We ran DFT-r2SCAN on Cs2YAgF6 in Fm-3m ((110) in-plane biaxial strain of +4.5%, no out-of-plane cell relaxation) and found that its lowest optical phonon at the zone centre (negative if imaginary) is 35.65 cm⁻¹, its mean electronic relative permittivity is 2.293 and its long-wavelength refractive index (mean over directions) is 1.514.
When calcite-type FeCO3 (-3% axial strain in the [1-100] direction) is calculated with PET-OMat-S (machine-learned potential), the energy relative to the unstrained cell is 4.581 meV/atom and the uniaxial stress, positive in tension is -4.650 GPa.
We ran DFT-PBE on CaMgF4 in P4/mmm ((100)-plane biaxial strain: -1%) and found that its volume is 12 Å³/atom.
When Li2HN in R3m is calculated with DFT (LDA) (remark: doubtful: it includes the strain energy of another functional's geometry), the energy of formation is -0.6 eV/atom. Measurements on Li2HN (cubic) find a formation enthalpy of -221 kJ/mol, or -0.573 eV/atom (298 K).
We ran DFT-PBE on MgPtAs2 in R3m and found that its volume is 25 Å³/atom.
When K2NiF4 in I4/mmm (strained +4.5% in shear between [100] and [001]) is calculated with DFT-PBE, the mean distance to the nearest neighbour is 2.213 Å, the shortest distance from Ni to its first shell of neighbours is 2.024 Å and the longest distance from Ni to its first shell of neighbours is 2.033 Å.
We ran PBE+D3(BJ) on MoSTe in R3m and found that its lattice constant a is 3.324 Å, its lattice constant c is 18.94 Å, its density is 7.026 g/cm³, its mean distance to the nearest neighbour is 2.515 Å, its shortest distance from S to its first shell of neighbours is 2.416 Å and its longest distance from S to its first shell of neighbours is 2.416 Å.
We ran r2SCAN+rVV10 on VSnPtSe6 in P3m1 and found that its net moment is 0.1 μB/atom.